Simulation summary

Calculations on As for Ge in the film (site 1, with 1 Ti, 3 Ge and 1 Si as neighbours) at a contact of amorphous Ti0.50(Si,Ge)0.50 on Si0.5Ge0.5, sample 1 with r²SCAN (VASP, relaxed) yield an impurity segregation energy from the bulk of -0.582 eV, a change in electron Schottky barrier height of -0.128 eV and a volume increase due to the dopant of 3.57 Å3. With LDA (SIESTA, on a learned potential's structure, single-ζ), we obtain for a Σ5(310) grain boundary in Cu with C in hole 1 a specific GB resistivity γ of 0.6188 fΩ m². Calculations on a Cu Σ3(111) grain boundary with a vacancy at the loose site and substitutional S at the tight site (3-fold supercell) with PET-MAD (a learned potential, grain ang: 16, relaxed ang: 12) yield a segregation energy per defect of -0.207 eV, a γGB of 0.763 J/m2 and a GB expansion eGB of 1.39 Å. Calculations on the S migration step via Si(+1)–O–Si(+4) at crossing 10 (135° Si–O–Si angle) of the model C Si(110)–SiO2 boundary with HSE06 (CP2K, on a learned potential's structure) yield a total-energy change for the migration step of 0.277 eV and a migration barrier Em of 0.875 eV. Calculations on the (10-11) ruthenium grain boundary containing an interstitial carbon impurity in cavity 2 with PET-MAD (a learned potential) yield a segregation energy per defect of -0.602 eV and a GB expansion eGB of 0.443 Å. With the mean of r²SCAN and BEEF-vdW, we obtain for oxygen adsorbed on Nb(110) strained by +1.5% an adsorption energy E_ads of O at 1/4 monolayer of -4.90 eV, an energy of adsorption of additional oxygen from 1/4 up to 1/2 monolayer coverage of -4.64 eV, a differential adsorption energy of oxygen on going from 1/2 to 1 monolayer of -3.95 eV, a ΔWF at 1/4 ML coverage of -0.10 eV, a perpendicular O vibrational frequency at 1/4 ML of 461 cm^-1 and a ΔE for exchanging the top two layers in the presence of oxygen of 0.00 eV atom⁻¹. With PET-MAD (a learned potential, grain ang: 20, relaxed ang: 14), we obtain for a Σ5(310) grain boundary in Cu, second form a γGB of 1.29 J/m2 and a GB expansion eGB of 0.267 Å. Calculations on C migration along the NH–Si⁴⁺–O path (NH replacing O) at the Si(001)/SiO2 interface (model A, around site 3, Si–O–Si angles of 124° and 162°) with PET-MAD (a learned potential) yield a total-energy change for the migration step of -0.328 eV and a migration barrier Em of 2.91 eV. Calculations on substitutional C on Si site 1 (1 Ti and 4 Si neighbours) in plane 1 of the a-Ti0.50Si0.50/Si contact (wide sample 10) with HSE06+SOC yield an impurity segregation energy from the bulk of -0.392 eV and a change in electron Schottky barrier height of 0.0383 eV. Calculations on a substitutional phosphorus impurity at the amorphous-Ti0.50Si0.50-on-Si contact (sample 17, atomic plane 2, Si site 4, first shell of 3 Ti and 3 Si) with r²SCAN (VASP, relaxed) yield an impurity segregation energy from the bulk of -0.463 eV, a change in electron Schottky barrier height of -0.188 eV and a volume increase due to the dopant of -1.92 Å3. With a tunnelling model on r²SCAN (VASP, relaxed), we obtain for the Ga-on-Si defect in atomic layer 5 (site 1, next to 4 Si atoms) of the Si/amorphous Ti0.50Si0.50 junction, sample 1 a log₁₀ of contact resistivity ρc in Ω-cm² of -9.33. With a tunnelling model on HSE06+SOC, we obtain for B_Si at the a-Ti0.50(Si,Ge)0.50/Si0.5Ge0.5 contact (sample 1, plane 4, site 1, neighbours: 2 Ge, 2 Si) a log₁₀ of contact resistivity ρc in Ω-cm² of -9.32. With r²SCAN (our DFT code, unrelaxed, k points: 4), we obtain for substitutional Se on Ge site 3, coordinated by 1 Ti, 2 Ge and 1 Si, in atomic layer 1 of the Si0.5Ge0.5/amorphous Ti0.33(Si,Ge)0.67 interface (sample 2) an impurity segregation energy from the bulk of -1.75 eV and a change in electron Schottky barrier height of -0.492 eV. With DFT-r2SCAN, we obtain for the (11-24) ruthenium grain boundary containing an interstitial oxygen impurity in cavity 1 a segregation energy per defect of -1.38 eV, a γGB of 1.26 J/m2, a GB expansion eGB of 0.450 Å and a specific GB resistivity γ of 0.6895 fΩ m². Calculations on a Σ7 twist (0001) grain boundary in Ru with S for its roomy atom and S for its tight atom with r²SCAN (CP2K, on a learned potential's structure) yield a specific GB resistivity γ of 0.6635 fΩ m². Calculations on the insertion of SiF2 into Cl3Si-Cl with CCSD(T) at the basis limit yield a BE of the complex of 7.90 kJ/mol, an energy of the insertion transition state relative to the free reactants of 75.25 kJ/mol and an overall reaction energy of -132.98 kJ/mol. Calculations on Ga for Ge in the film (site 4, with 3 Ti, 2 Ge and 2 Si as neighbours) at a contact of amorphous Ti0.33(Si,Ge)0.67 on Si0.5Ge0.5, sample 3 with HSE06+SOC yield an impurity segregation energy from the bulk of -0.906 eV and a change in electron Schottky barrier height of 0.122 eV. Calculations on the Ru (10-14) GB (configuration 2, 2× supercell) with a vacancy at its compressed site with DFT-r2SCAN yield a segregation energy per defect of -1.95 eV, a γGB of 2.15 J/m2, a GB expansion eGB of 0.290 Å and a specific GB resistivity γ of 0.646 fΩ m². With PET-MAD (a learned potential), we obtain for the Bi jump via Si3+–O–Si4+ in Si(110)–SiO2 interface model C (crossing site 5, ∠Si–O–Si = 132°) a total-energy change for the migration step of 0.372 eV and a migration barrier Em of 0.718 eV. With r²SCAN (our DFT code), we obtain for oxygen adsorbed on a single atomic layer of aluminum on cadmium (0001) an adsorption energy E_ads of O at 1/4 monolayer of -4.43 eV and a perpendicular O vibrational frequency at 1/4 ML of 336 cm^-1. Calculations on the insertion of BCl into H3C-SiH3 with CCSD(T) (Psi4, jul-cc-pV(D+d)Z) yield an energy of the insertion transition state relative to the free reactants of 120.78 kJ/mol, an overall reaction energy of -229.10 kJ/mol and a ΔEST of the inserting species of 244.62 kJ/mol. Calculations on O adsorbed on monolayer V on Pt/Pd(111) with PET-MAD (a learned potential) yield an adsorption energy E_ads of O at 1/4 monolayer of -6.47 eV, an energy of adsorption of additional oxygen from 1/4 up to 1/2 monolayer coverage of -6.19 eV, a differential adsorption energy of oxygen on going from 1/2 to 1 monolayer of -5.28 eV and a perpendicular O vibrational frequency at 1/4 ML of 494 cm^-1. With r²SCAN (VASP, relaxed, spin orbit: False), we obtain for In substituting for Si in the film (site 1, 2 Ge and 2 Si neighbors) of the amorphous Ti0.33(Si,Ge)0.67/Si0.5Ge0.5 contact (sample 3) an impurity segregation energy from the bulk of -0.521 eV, a change in electron Schottky barrier height of 0.179 eV and a volume increase due to the dopant of 7.82 Å3. Calculations on a Σ5(210) GB in Rh with interstitial B at site 1 with PET-MAD (a learned potential) yield a segregation energy per defect of -1.11 eV, a γGB of 0.271 J/m2 and a GB expansion eGB of 0.549 Å. Calculations on a Ru (10-11) grain boundary with interstitial C at site 1 and substitutional O at the loose site with PET-MAD (a learned potential) yield a segregation energy per defect of -0.144 eV, a γGB of 0.0489 J/m2 and a GB expansion eGB of 1.47 Å. Calculations on surface oxygen on a monolayer Pt film on Ir(111) after 1000 × 10⁻⁶ Torr·s of O2 at 400 K with kinetic Monte Carlo on BEEF-vdW (Quantum ESPRESSO) yield an oxygen surface coverage of 0.00 ML. With PET-MAD (a learned potential), we obtain for the B-doped Mo Σ9(114) grain boundary (interstitial site 1) a segregation energy per defect of -2.98 eV, a γGB of -0.413 J/m2 and a GB expansion eGB of 0.418 Å. With r²SCAN (VASP, relaxed, spin orbit: False), we obtain for the In-on-Si defect in atomic layer 4 (site 4, next to 4 Si atoms) of the Si/amorphous Ti0.50Si0.50 junction, sample 1 an impurity segregation energy from the bulk of -0.684 eV, a change in electron Schottky barrier height of 0.528 eV and a volume increase due to the dopant of 6.46 Å3. Calculations on adsorbed oxygen on a single-layer Ni skin on Ir(111) (slab strained by -2%) with PET-MAD (a learned potential) yield an adsorption energy E_ads of O at 1/4 monolayer of -3.91 eV, an energy of adsorption of additional oxygen from 1/4 up to 1/2 monolayer coverage of -3.28 eV, a differential adsorption energy of oxygen on going from 1/2 to 1 monolayer of -2.00 eV and a perpendicular O vibrational frequency at 1/4 ML of 463 cm^-1. Calculations on the xenon diffusion step along Si⁰–Si¹⁺–O in SiO2/Si(111) interface model A (entry 5, d(Si–Si) = 2.38 Å, ∠Si–O–Si = 124°) at strain ε = -2.4% with PET-MAD (a learned potential) yield a defect formation energy E_form, taking the atom in crystalline silicon as the reference of -1.77 eV and a total-energy change for the migration step of -5.04 eV. With r²SCAN (VASP, relaxed, force limit: 0.01), we obtain for the Al-on-Si defect in atomic layer 4 (site 8, next to 4 Si atoms) of the Si/amorphous Ti0.50Si0.50 junction, wide sample 7 an impurity segregation energy from the bulk of -0.599 eV, a change in electron Schottky barrier height of 0.367 eV and a volume increase due to the dopant of 2.08 Å3. Calculations on oxygen adsorbed on W(110) after dosing 30 L O2 at 400 K with kinetic Monte Carlo on the mean of r²SCAN and BEEF-vdW yield an oxygen surface coverage of 0.75 ML.